Calculated properties

DFT-r2SCAN gives PW3 (I-42m) an atomic volume of 15 Å³ per atom.
Boltzmann equation in r2SCAN predicts that Hg3BeTe4 (I-42m) (temperature: 300) has a directionally averaged lattice contribution to the thermal conductivity at room temperature (DFT, r2SCAN) of 0.841 W/m·K, a worst-direction phonon thermal conductivity kph at room temperature (Boltzmann transport, r2SCAN) of 0.77 W/m·K, a max-to-min anisotropy ratio of the phonon thermal conductivity at room temperature from r²SCAN BTE calculations of 1.13, a mean phonon Γ/ω at room temperature (r2SCAN BTE) of 6.39 % and an off-diagonal share of the lattice thermal conductivity at room temperature from r2SCAN Boltzmann transport of 11.24 %.
AMSET without the carriers' screening of phonons (r2SCAN's bands fitted to HSE06's, with spin-orbit coupling) gives ThOTe (P4/nmm) (temperature: 600, bands: hse06, carriers: holes, doping: 19) a hole mobility at 600 K (AMSET) of 40 cm²/(V s), an AMSET-calculated p-type mobility at 600 K along the axis with the second-highest mobility of 52 cm²/(V s), a Fröhlich scattering fraction for holes in the impurity-free crystal at 600 K of 99 %, an intrinsic hole–polar-phonon scattering rate at 600 K of 130.2 per ps, an AMSET-calculated mobility at 600 K for a hole concentration of 10¹⁹ cm⁻³ of 35 cm²/(V s) and a p-type conductivity at p = 10¹⁹ cm⁻³ and 600 K (AMSET) of 56 S/cm.
DFT-r2SCAN gives CoN3Sr3 (P63/m) a crystallographic density Dx of 4.56 g/cc, an energy above the convex hull of competing phases of -2 meV atom⁻¹ and a cohesive energy of the solid of 4.20 eV atom⁻¹.
DFT-r2SCAN predicts that the (0001) face of Bi2CoY6 (P-62m) (spin-restricted) has a γ_surf of 1.0 J m⁻².
Boltzmann equation in r2SCAN predicts that AgFeO7V2 (P-1) has an off-diagonal share of the lattice thermal conductivity at room temperature from r2SCAN Boltzmann transport of 37.11 % and a mean phonon Γ/ω at room temperature (r2SCAN BTE) of 4.62 %.
HSEsol predicts that Cu2MgSiTe4 (I-42m) has a high-frequency dielectric constant of 8.13, a minimum optical phonon frequency at q = 0 of 50 cm^-1 and a highest zone-centre vibrational frequency including the LO shift of 389 cm^-1.
HSEsol predicts that MgP2 (Pna21) has a calculated Eg of 1.9 eV.
DFT-r2SCAN gives the (111) face of Hf2NbSi2 (P4/mbm) a γ_surf of 2.4 J m⁻².
the Boltzmann equation for a metal (on r2SCAN's electron-phonon coupling, with PBEsol's spin-orbit correction) gives TiW7 (P4/mmm) an electron λ_mfp (300 K, r2SCAN, any SOC correction applied) of 24.2 nm, a phonon contribution to the electrical resistivity at room temperature at the r2SCAN level, with any spin-orbit coupling (SOC) correction included of 5.80 μΩ-cm, an electrical resistivity of a square nanowire 8 nm wide at room temperature (r2SCAN, with any SOC correction) of 21.6 μΩ-cm, a Drude relaxation time at room temperature (r2SCAN, with any spin-orbit correction) of 25.9 fs, a ρ_max/ρ_min over crystal directions of 1.06 and a ρph(300 K) along the most conductive axis of 5.58 μΩ-cm.
isotropic Eliashberg theory in r2SCAN predicts that Ge2Pt7Y (I4/mmm) has an isotropic Eliashberg Tc (r2SCAN) of 0.0 K.
DFT-HSE06 gives 9R-BaGeO3 a heat of formation of -2.2 eV atom⁻¹.
r2SCAN with independent particles and HSE06's gap predicts that CdCu2S2SiTe2 (Fmm2) (gap: HSE06, wavelength: 589, thickness: 500) has a difference in optical absorption threshold between polarizations of 0.26 eV, a linear absorption coefficient at a wavelength of 589 nm of 5.07 per μm, a photovoltaic efficiency limit for an absorber thickness of 500 nm of 23.2 % and an ion-clamped dielectric constant within the independent-particle approximation (IPA) of 7.86.
r2SCAN, quasi-harmonic to first order gives CoCrSi (Pnma) an average linear CTE at room temperature (r2SCAN) of 8.85 ppm/K, a mean linear CTE (300–1000 K, r2SCAN) of 9.9 ppm/K, a Grüneisen γ (300 K, r²SCAN) of 1.47 and a r2SCAN thermal pressure coefficient at room temperature of 4.31 MPa/K.
DFT-HSE06 predicts that As4BeSi2Zn (I-42m) has an atomic volume of 20 Å³ per atom.
HSEsol gives OSr2Te (P4/nmm) a calculated smallest direct band-gap energy Eg,dir of 1.96 eV, a calculated band gap including spin-orbit coupling of 1.87 eV, a crystallographic density Dx of 4.39 g/cc and an energy above the convex hull of competing phases of 259 meV atom⁻¹.